- CuSSbSi (R3m): MACE-MPA-0+D3(BJ) (machine-learned potential) lowest optical-branch frequency at the BZ center (negative for an imaginary mode) 63.42 cm⁻¹